Calculations on the reaction Hf(NMe2)4 → Hf(NMe2)3* + NMe2* (Hf(NMe2)4 = tetrakis(dimethylamido)hafnium) at a full inhibitor layer of isopropanol (bound by iPrOH → C3H7O* + ½ H2; 3.4 per nm²), less one molecule per cell, on clean Cu(111) (1.48 nm² cell, gas at 10 Pa) with transition-state theory on optB88-vdW//r2SCAN+rVV10 (remark: not checked against measurements; an unconfirmed saddle; the inhibitors move aside, over an unknown barrier; the product can fall back, so it assumes a further step that takes 1 s; with estimated vibrations) yield a log₁₀ of the net reaction rate per surface site (s⁻¹) at 150 °C, side reactions ignored of -22.9, a log₁₀ of the net reaction rate per surface site (s⁻¹) at 250 °C, side reactions ignored of -22.1 and a log₁₀ of the net reaction rate per surface site (s⁻¹) at 350 °C, side reactions ignored of -21.5. Calculations on the reaction Ru(tmm)(CO)3 → Ru(tmm)(CO)2* + CO (Ru(tmm)(CO)3 = tricarbonyl(trimethylenemethane)ruthenium) at a full inhibitor layer of octylphosphonic acid (bound by OctPO3H2 + OH* → PC8H18O3* + H2O; 4.1 per nm²) on non-crystalline SiO2 with 4.1 surface OH groups per square nanometer (1.45 nm² cell, gas at 10 Pa) with transition-state theory on rev-vdW-DF2//r2SCAN+rVV10 (remark: not checked against measurements; from a constrained structure, not a true saddle; one patch of a glass that a learned potential made; the final products' energy is unknown; the slab has a lower form; with estimated vibrations) yield a log₁₀ of the net reaction rate per surface site (s⁻¹) at 150 °C, side reactions ignored of -74.8, a log₁₀ of the net reaction rate per surface site (s⁻¹) at 250 °C, side reactions ignored of -60.9 and a log₁₀ of the net reaction rate per surface site (s⁻¹) at 350 °C, side reactions ignored of -51.4. With transition-state theory on optB88-vdW//r2SCAN+rVV10, we obtain for the reaction [C6H5N]H* + Hf(NMe2)4 → [C6H5N]Hf(NMe2)3* + HNMe2 (Hf(NMe2)4 = tetrakis(dimethylamido)hafnium) at a full inhibitor layer of aniline (bound by aniline → C6H6N* + ½ H2; 2.7 per nm²) on clean W(110) (1.48 nm² cell, gas at 10 Pa) (remark: not checked against measurements; with estimated vibrations) a log₁₀ of the net reaction rate per surface site (s⁻¹) at 150 °C, side reactions ignored of -5.3, a log₁₀ of the net reaction rate per surface site (s⁻¹) at 250 °C, side reactions ignored of -5.6 and a log₁₀ of the net reaction rate per surface site (s⁻¹) at 350 °C, side reactions ignored of -5.7. Calculations on the reaction Mo(CO)6 → Mo(CO)5* + CO* at a full inhibitor layer of hexanethiol (bound by HexSH → C6H13S* + ½ H2; 5.6 per nm²), less one molecule per cell, on TiN(100) (clean surface) (1.78 nm² cell, gas at 10 Pa) with transition-state theory on optB88-vdW//r2SCAN+rVV10 (remark: not checked against measurements; from a constrained structure, not a true saddle; the final products' energy is unknown; with estimated vibrations) yield a log₁₀ of the net reaction rate per surface site (s⁻¹) at 150 °C, side reactions ignored of -73.1, a log₁₀ of the net reaction rate per surface site (s⁻¹) at 250 °C, side reactions ignored of -59.5 and a log₁₀ of the net reaction rate per surface site (s⁻¹) at 350 °C, side reactions ignored of -50.3. Calculations on the reaction Hf(NMe2)4 → Hf(NMe2)3* + NMe2* (Hf(NMe2)4 = tetrakis(dimethylamido)hafnium) at a full inhibitor layer of diethyl disulfide (bound by Et2S2 → 2 C2H5S*; 2.5 per nm²) on clean Ru(0001) (1.57 nm² cell, gas at 10 Pa) with transition-state theory on optB88-vdW//r2SCAN+rVV10 (remark: not checked against measurements; the inhibitors move aside, over an unknown barrier; the product can fall back, so it assumes a further step that takes 1 s; with estimated vibrations) yield a log₁₀ of the net reaction rate per surface site (s⁻¹) at 150 °C, side reactions ignored of -30.5, a log₁₀ of the net reaction rate per surface site (s⁻¹) at 250 °C, side reactions ignored of -28.5 and a log₁₀ of the net reaction rate per surface site (s⁻¹) at 350 °C, side reactions ignored of -27.1. With transition-state theory on HSE06-D3(BJ)//r2SCAN+rVV10, we obtain for the reaction Hf(NEtMe)4 → HfC12H32N4(H)* (in which the surface's O-H bond parts, with what it took from the surface in brackets; Hf(NEtMe)4 = tetrakis(ethylmethylamido)hafnium) at a full inhibitor layer of bis(dimethylamino)dimethylsilane (bound by SiMe2(NMe2)2 + H* → SiC4H12N* + C2H7N; 1.7 per nm²), less one molecule per cell, on non-crystalline HfO2 with 6.7 surface OH groups per square nanometer (1.19 nm² cell, gas at 10 Pa) (remark: not checked against measurements; a product has no bond to the surface, and might desorb; crowded by its periodic images; one patch of a glass that a learned potential made; the product can fall back, so it assumes a further step that takes 1 s; with estimated vibrations) a log₁₀ of the net reaction rate per surface site (s⁻¹) at 150 °C, side reactions ignored of -2.7, a log₁₀ of the net reaction rate per surface site (s⁻¹) at 250 °C, side reactions ignored of -3.3 and a log₁₀ of the net reaction rate per surface site (s⁻¹) at 350 °C, side reactions ignored of -5.6. With transition-state theory on r2SCAN+rVV10, we obtain for the reaction O-H* + MoO2Cl2 → O-MoO2Cl* + HCl at a full inhibitor layer of ethanol (bound by EtOH + OH* → C2H5O* + H2O; 3.4 per nm²), less one molecule per cell, on model native oxide of Mo: a-MoO3, 4.1 OH nm⁻² (1.46 nm² cell, gas at 10 Pa) (remark: not checked against measurements; a structure isn't fully relaxed; from a constrained structure, not a true saddle; one patch of a glass that a learned potential made; with estimated vibrations) a log₁₀ of the net reaction rate per surface site (s⁻¹) at 250 °C, side reactions ignored of -0.1, a log₁₀ of the net reaction rate per surface site (s⁻¹) at 400 °C, side reactions ignored of -0.3 and a log₁₀ of the net reaction rate per surface site (s⁻¹) at 550 °C, side reactions ignored of -0.4. With transition-state theory on r2SCAN+rVV10, we obtain for the reaction Si(OH)(OtBu)3 → Si(OH)(OtBu)2* + OtBu* (Si(OH)(OtBu)3 = tris(tert-butoxy)(hydroxy)silane) at a full inhibitor layer of butanethiol (bound by BuSH → C4H9S* + ½ H2; 5.9 per nm²), less one molecule per cell, on bare Mo(110) (1.54 nm² cell, gas at 10 Pa) (remark: not checked against measurements; a structure isn't fully relaxed; a surface atom is drawn up, over an unknown barrier; from a constrained structure, not a true saddle; the final products' energy is unknown; the inhibitors move aside, over an unknown barrier; with estimated vibrations) a log₁₀ of the net reaction rate per surface site (s⁻¹) at 150 °C, side reactions ignored of -99.2, a log₁₀ of the net reaction rate per surface site (s⁻¹) at 250 °C, side reactions ignored of -81.0 and a log₁₀ of the net reaction rate per surface site (s⁻¹) at 350 °C, side reactions ignored of -68.6.